DFT results

Q: What does hybrid DFT (HSE06) give for the W-Mo compound WMo4 (space group C2/m)?
A: The formation energy is 0.0 eV per atom.

Task: estimate the RPA@r²SCAN result for Mg3BeP2O (space group P4/mmm).
Answer: formation energy -1.0 eV per atom

Q: What does MS-PBEl give for the Ti-V-Cr compound TiVCr4 (space group F-43m)?
A: The formation energy is 0.1 eV per atom.

Q: What does DFT (r2SCAN) give for TlAsF6 (space group R-3)?
A: The formation energy is -2.3 eV per atom.

Task: estimate the WC result for Y2Zn2NiPtGe4 (space group C222) (remark: doubtful: it includes the strain energy of another functional's geometry).
Answer: formation energy -0.7 eV per atom

Q: What does DFT (PBEsol) give for vanadium molybdenum nitride (V2MoN3) (space group R32)?
A: The formation energy is -1.1 eV per atom.

Q: What does DFT-LDA give for the Li-Pd compound Li5Pd (space group P-62m)?
A: The formation energy is -0.2 eV per atom.

Q: What does hybrid DFT (HSE06) give for the Ti-Zr compound TiZr (space group Pmma) (remark: doubtful: it includes the strain energy of another functional's geometry)?
A: The formation energy is 0.1 eV per atom.

Task: estimate the MACE-MPA-0 (machine-learned potential) result for Rb2LaScS4 (space group P2/m).
Answer: formation energy -1.8 eV per atom

Q: What does hybrid DFT (HSE06) give for SnGe2Si5 (space group I-42m)?
A: The formation energy is 0.1 eV per atom.

Q: What does WC give for Zr2Ti2AsSb (space group I4mm)?
A: The formation energy is -0.8 eV per atom.

Task: estimate the PET-MAD-S 1.6 (machine-learned potential) result for Zn2Pb2BiAsSb2 (space group P1).
Answer: formation energy 0.0 eV per atom

Q: What does DFT (r2SCAN) give for the Sr-Ni-Au-Zn compound Sr2Ni3AuZn4 (space group Amm2)?
A: The formation energy is -0.2 eV per atom.

Q: What does hybrid DFT (HSE06) give for the Sr-Rh-Ag compound Sr2RhAg (space group P4/mmm)?
A: The formation energy is -0.2 eV per atom.

Task: estimate the DFT-LDA result for chalcopyrite CuGaS2 (space group I-42d).
Answer: formation energy -0.7 eV per atom

Task: estimate the MS-B86bl result for CsK4CuO2S (space group P4/mmm).
Answer: formation energy -1.0 eV per atom